First-principles data

Crystal & Symmetry & System & Method & Deformation potential constant for holes [eV] \\
\hline
β-AgBiSe2 & - & - & strained cells' levels (r2SCAN, without spin-orbit coupling) & 3.5 \\
osmium tungsten telluride (OsW2Te4) & P-1 & temperature: 600, bands: hse06, carriers: holes, doping: 19 & strained cells' levels (r2SCAN, without spin-orbit coupling) & 1.7 \\
Sb2TeS2 & R3m & temperature: 900, bands: hse06, carriers: holes, doping: 19 & strained cells' levels (r2SCAN, without spin-orbit coupling) & 3.3 \\
Sr-Hg-Sn compound Sr2HgSn & Fm-3m & temperature: 600, bands: hse06, carriers: holes, doping: 19 & strained cells' levels (r2SCAN, without spin-orbit coupling) & 0.3 \\
hafnium tin telluride (HfSnTe3) & Fddd & temperature: 600, bands: hse06, carriers: holes, doping: 19 & strained cells' levels (r2SCAN, without spin-orbit coupling) & 2.3 \\
SnGeSe4 & P4122 & temperature: 900, bands: hse06, carriers: holes, doping: 19 & strained cells' levels (r2SCAN, without spin-orbit coupling) & 1.9 \\
CuHgZnGaTe4 & I-4 & temperature: 900, bands: hse06, carriers: holes, doping: 19 & strained cells' levels (r2SCAN, without spin-orbit coupling) & 2.3 \\
Se3S & P3_121 & temperature: 600, bands: hse06, carriers: holes, doping: 19 & strained cells' levels (r2SCAN, without spin-orbit coupling) & 1.9 \\
Ra-Hg-Sn compound Ra2HgSn & Fm-3m & temperature: 600, bands: hse06, carriers: holes, doping: 19 & strained cells' levels (r2SCAN, without spin-orbit coupling) & 1.0 \\
rubidium zinc tin antimonide (Rb2Zn3Sn2Sb6) & I-43m & temperature: 600, bands: hse06, carriers: holes, doping: 19 & strained cells' levels (r2SCAN, without spin-orbit coupling) & 3.5 \\
tetragonal AgInS2 & - & temperature: 600, bands: hse06, carriers: holes, doping: 19 & strained cells' levels (r2SCAN, without spin-orbit coupling) & 2.8 \\
AgCu2TaSe4 & P-42m & temperature: 600, bands: hse06, carriers: holes, doping: 19 & strained cells' levels (r2SCAN, without spin-orbit coupling) & 0.9 \\
LuCuZnAs2 & P3m1 & temperature: 900, bands: hse06, carriers: holes, doping: 19 & strained cells' levels (r2SCAN, without spin-orbit coupling) & 2.2 \\
ordered Hg0.5Cd0.5In2Se4 & F-43m & temperature: 600, bands: hse06, carriers: holes, doping: 19 & strained cells' levels (r2SCAN, without spin-orbit coupling) & 1.1 \\
magnesium nickel oxide (Mg2Ni3O8) & C2/m & - & strained cells' levels (r2SCAN, without spin-orbit coupling) & 0.8 \\
scandium gold antimonide (Sc3Au3Sb4) & I-43d & temperature: 600, bands: hse06, carriers: holes, doping: 19 & strained cells' levels (r2SCAN, without spin-orbit coupling) & 0.6 \\